First-principles data

Within r2SCAN, Cl diffusion within the Σ5 symmetric tilt grain boundary with (210) boundary plane and [001] tilt axis in fcc Rh (remark: this method missed its lab check) is found to have a relative energy of substitutional Cl, referenced to the most stable Cl state there of 0.00 eV, an energy of the Cl_Rh–V_Rh pair relative to the most stable Cl state there of 0.30 eV and an energy penalty for Cl as an interstitial or interstitialcy relative to its most stable state there of 0.58 eV.
grain-boundary diffusion of Cl along the (11-21)[1-100] symmetric tilt boundary of hcp Ru was studied in RPBE (remark: the same calculation in r2SCAN missed its lab check), where its relative energy of substitutional Cl, referenced to the most stable Cl state there equals 0.00 eV, its energy of the Cl_Ru–V_Ru pair relative to the most stable Cl state there equals 0.65 eV and its energy penalty for Cl as an interstitial or interstitialcy relative to its most stable state there equals 2.57 eV.